First-principles data

We ran HSE06 hybrid DFT on tetragonal SrHfO$_{3}$ (#140) and found that its theoretical largest spacing between adjacent energy levels near the Fermi level is 5.636 eV and its theoretical energy separation between the highest filled and lowest empty states is 5.636 eV. In experiments on SrHfO3 (cubic perovskite, Pm-3m), the band gap is 6.1 eV.
We ran HSE12 on the (10-10) facet of CoSnF$_{6}$ (#148) (6.0 Å thick layer) and found that its theoretical bandgap is 4.7 eV.
We ran TM on Fe$_{3}$Co$_{4}$NiB$_{4}$ (#35) and found that its density of states N(E) averaged over approximately E$_{F}$ ± 0.4 eV is 0.720 states/eV per atom, its spin polarization around the Fermi energy is -39.33 % and its largest local magnetic moment (spin contribution) is 2.223 Bohr magnetons.
When Ru2Al3 (I4/mmm) is calculated with HISS, the density of states N(E) averaged over approximately E$_{F}$ ± 0.4 eV is 0.175 states/eV per atom.
We ran HSE06 hybrid DFT on the (10-10) facet of MgCd$_{2}$Se$_{3}$ (#164) (13.7 Å thick layer) and found that its theoretical minimum vertical band gap is 1.476 eV.
When the Pb$_{Al}$ defect (site 3 of 3) in CuAl$_{5}$ (#164) (sublattice concentration 1/20) is calculated with DFT (PBEsol), the energy of substitution is 1.6 eV.
We ran DFT (PBEsol) on RbSrSb (#129) and found that its elastic tensor component C$_{33}$ is 27.92 GPa, its elastic tensor component C$_{44}$ is 4.37 GPa, its Poisson's ratio (Hill) is 0.308, its v$_{L}$ (polycrystal) is 2.654 km/s, its shear sound speed (polycrystalline) is 1.398 km/s and its Debye characteristic temperature from elastic data is 131.5 K.
When Mg$_{2}$CdZnS$_{4}$ (#8) is calculated with HSE06 hybrid DFT, the theoretical bandgap is 3.3 eV.